Computed values

Formula & Space group & System & Functional & Average volume per atom [A^3/atom] \\
\hline
Hf2ZrSiC4 & P3m1, no. 156 & ordered P3m1 structure with 40% unlike-atom pairs & SevenNet-0 (machine-learned potential) & 14.5 \\
Lu2Cr2C3 & C2/m & - & PET-MAD-S 1.6 (machine-learned potential) & 12.5 \\